First-principles data

| crystal | system | theory | remark | surface segregation energy from the 6th atomic layer, negative if favorable [eV] | total-energy difference E<sub>2nd</sub> layer − E<sub>6th</sub> layer [eV] | ΔE<sub>seg</sub> from layer 6 to layer 3, negative when the atom prefers layer 3 [eV] | E(layer 4) − E(layer 6) [eV] |
|---|---|---|---|---|---|---|---|
| clean AlAs(110) surface | neutral Si atom on Al's site, slab model with a 1.36 nm² lateral cell | rev-vdW-DF2//r2SCAN+rVV10 | r2SCAN+rVV10 missed its lab check | -0.65 | -0.41 | -0.33 | -0.22 |